EAM (force field) predicts that AgCu4Al5 [Cm] (remark: doubtful: it relaxed to a cell whose proportions differ from the given one's by over 8%) has a lowest optical phonon frequency at Γ (imaginary shown as negative) of -38.37 cm-1.

PET-MAD-S 1.6 (machine-learned potential) predicts that Ti3MoN2 [Imm2] has a lowest optical phonon frequency at Γ (imaginary shown as negative) of 178.2 cm-1.

PET-OMAD-S (machine-learned potential) gives molybdenum tetraboride (MoB4) [Immm] a lowest optical phonon frequency at Γ (imaginary shown as negative) of 388.5 cm-1.

SevenNet-0+D3(BJ) (machine-learned potential) gives BiSbTe3 [Cm] a lowest optical phonon frequency at Γ (imaginary shown as negative) of 28.97 cm-1.

PBEsol predicts that CoCuGe2 [Pmn21] has a lowest optical phonon frequency at Γ (imaginary shown as negative) of 92.74 cm-1.

PBEsol predicts that Na3LiS4 [P-6m2] has a lowest optical phonon frequency at Γ (imaginary shown as negative) of -48.15 cm-1.

PBEsol gives TaWC [P3m1] a lowest optical phonon frequency at Γ (imaginary shown as negative) of 143.9 cm-1.

SevenNet-l3i5 (machine-learned potential) gives Fe2CoNi [Pmmm] a lowest optical phonon frequency at Γ (imaginary shown as negative) of 90.04 cm-1.

PET-MAD-S 1.6 (machine-learned potential) predicts that Ti2Pt2GeSi [R3m] has a lowest optical phonon frequency at Γ (imaginary shown as negative) of 82.90 cm-1.

PBE predicts that GaAl5P2As4 [Cm] has a lowest optical phonon frequency at Γ (imaginary shown as negative) of 78.43 cm-1, an ε∞ (isotropic average) of 9.587 and a n_avg (long-wavelength limit, mean over directions) of 3.096.

PBE predicts that CaBe2CS [P3m1] has a lowest optical phonon frequency at Γ (imaginary shown as negative) of 174.6 cm-1 and an ε∞ (isotropic average) of 7.292.

MACE-MPA-0 (machine-learned potential) predicts that Ti3Co2NiSi3 [Amm2] has a lowest optical phonon frequency at Γ (imaginary shown as negative) of 117.9 cm-1.

MACE-MPA-0 (machine-learned potential) gives Ag2Ni3Sn2 [C2/m] a lowest optical phonon frequency at Γ (imaginary shown as negative) of 50.93 cm-1.

PET-OMAD-S+D3(BJ) (machine-learned potential) predicts that GaAl4P5 [Imm2] has a lowest optical phonon frequency at Γ (imaginary shown as negative) of 84.90 cm-1.

PBEsol predicts that ScNbC2 [R-3m] has a lowest optical phonon frequency at Γ (imaginary shown as negative) of 208.3 cm-1.

SevenNet-0 (machine-learned potential) predicts that Ti2Mo2CN [Imm2] has a lowest optical phonon frequency at Γ (imaginary shown as negative) of 131.2 cm-1.

PET-OMAD-S+D3(BJ) (machine-learned potential) gives Zr2Sn2S5Se3 [Pm] a lowest optical phonon frequency at Γ (imaginary shown as negative) of 56.49 cm-1.

PET-MAD-S 1.6+D3(BJ) (machine-learned potential) predicts that WMoSe3Te [Pmc21] has a lowest optical phonon frequency at Γ (imaginary shown as negative) of 20.82 cm-1.

PET-OMat-S (machine-learned potential) predicts that Ni2CuSn [Ama2] has a lowest optical phonon frequency at Γ (imaginary shown as negative) of 79.67 cm-1.

MACE-MPA-0 (machine-learned potential) gives Bi2Sb2Te5Se [Cm] a lowest optical phonon frequency at Γ (imaginary shown as negative) of 37.76 cm-1.

PET-MAD-S 1.6 (machine-learned potential) predicts that NbMoN2 [P-6m2] has a lowest optical phonon frequency at Γ (imaginary shown as negative) of 145.0 cm-1.

PET-OMAD-S (machine-learned potential) predicts that W2MoGeSi5 [Cm] has a lowest optical phonon frequency at Γ (imaginary shown as negative) of 134.1 cm-1.

PET-OMat-S (machine-learned potential) predicts that SrPdCdGa2 [P4/nmm] has a lowest optical phonon frequency at Γ (imaginary shown as negative) of 44.26 cm-1.

MACE-MPA-0 (machine-learned potential) predicts that Pd4Au3Ag2In3 [Imm2] has a lowest optical phonon frequency at Γ (imaginary shown as negative) of 53.53 cm-1.

PBEsol gives BeGePAs [R3m] a lowest optical phonon frequency at Γ (imaginary shown as negative) of 79.57 cm-1.

PET-MAD-S 1.6 (machine-learned potential) predicts that In2Ga3P5 [Cm] has a lowest optical phonon frequency at Γ (imaginary shown as negative) of 65.20 cm-1.

PET-MAD-S 1.6+D3(BJ) (machine-learned potential) gives Ti2N2ClBr [Pmm2] a lowest optical phonon frequency at Γ (imaginary shown as negative) of 51.30 cm-1.

MACE-MPA-0 (machine-learned potential) predicts that MnCoGe2 [C2/m] has a lowest optical phonon frequency at Γ (imaginary shown as negative) of 76.52 cm-1.

MACE-MPA-0 (machine-learned potential) gives ScTaO4 [I41md] a lowest optical phonon frequency at Γ (imaginary shown as negative) of 99.75 cm-1.

MACE-MPA-0 (machine-learned potential) predicts that CrFeB8 [P2/m] has a lowest optical phonon frequency at Γ (imaginary shown as negative) of 226.9 cm-1.

PBEsol predicts that MgHgZn3S5 [R3m] has a lowest optical phonon frequency at Γ (imaginary shown as negative) of 28.98 cm-1.

PBEsol predicts that Cu3In2AlO6 [C2/m] has a lowest optical phonon frequency at Γ (imaginary shown as negative) of 72.51 cm-1.